DFT results

Task: estimate the optB86b-vdW result for HoLuO6Sc2 [#38].
Answer: E_f -3.72 eV per atom

Q: What does HSE give for Ag2PS3 [P-31m]?
A: The calculated E_g is 2.17 eV.

Q: What does r2SCAN+rVV10 give for HfSSe [#156]?
A: The net magnetic moment μ is 0.00 μB/atom.

Q: What does r2SCAN disordered spins give for Mn2Fe6O11 [P1] (transition: Curie)?
A: The mean-field T_C from the disordered local moment (DLM) state is 1125 K.